DFT results

Q: What does DFT (PBEsol) give for tetragonal La2CdO2 [I4/mmm]?
A: The frequency of the lowest Γ-point optical mode (negative values denote imaginary frequencies) is 64.82 cm⁻¹.

Task: estimate the WC result for monoclinic CaCuF4 [P21/c].
Answer: calculated band gap 1.02 eV

Q: What does MACE-MPA-0+D3(BJ) (machine-learned potential) give for triclinic AlClBr2 [P1]?
A: The heat of formation is -1.52 eV atom⁻¹.

Q: What does r2SCAN meta-GGA give for orthorhombic Y2AuCu [Amm2]?
A: The atomic volume is 22.8 Å3/atom.

Q: What does PET-OMat-S (machine-learned potential) give for rhombohedral CdZr2N [R-3m]?
A: The heat of formation is -1.01 eV atom⁻¹.

Q: What does PET-OMAD-S (machine-learned potential) give for orthorhombic PbLaNaSeTe2 [Cmcm]?
A: The atomic volume is 30.1 Å3/atom.

Task: estimate the PET-OMat-S (machine-learned potential) result for trigonal ordered Si0.5Ge0.5 [P-3m1] (+1.5% biaxial strain in the (0001) plane).
Answer: E_strain 5.461 meV atom⁻¹ and mean in-plane stress σ_∥ (positive = tensile) 2.580 GPa

Task: estimate the r2SCAN+D3(BJ) result for trigonal HfTi4S3Se7 [P3m1].
Answer: frequency of the lowest Γ-point optical mode (negative values denote imaginary frequencies) 15.36 cm⁻¹

Q: What does DFT (PBEsol) give for Zr2ZnC [P63/mmc]?
A: The heat of formation is -0.55 eV atom⁻¹.

Task: estimate the SevenNet-0 (machine-learned potential) result for rhombohedral Cs2RbInF6 [R-3].
Answer: atomic volume 22.3 Å3/atom

Task: estimate the r2SCAN meta-GGA result for V2Al [Cmcm] (+1% biaxial strain in the (010) plane).
Answer: frequency of the lowest Γ-point optical mode (negative values denote imaginary frequencies) 154.6 cm⁻¹

Task: estimate the r2SCAN+SOC result for tetragonal YAg3Ge [P4mm].
Answer: atomic volume 20.4 Å3/atom

Task: estimate the DFT (PBEsol) result for rhombohedral Ta2PtAg3 [R-3m].
Answer: frequency of the lowest Γ-point optical mode (negative values denote imaginary frequencies) -58.12 cm⁻¹

Task: estimate the r2SCAN meta-GGA result for YAu4In [Cmmm].
Answer: atomic volume 19.8 Å3/atom

Q: What does DFT-LDA give for trigonal GaB2N2P [P3m1]?
A: The density of states within about 0.4 eV of the Fermi energy is 0.109 states/eV per atom.

Q: What does r2SCAN+D3(BJ) give for monoclinic TaPtS3Se [Pm]?
A: The atomic volume is 19.6 Å3/atom.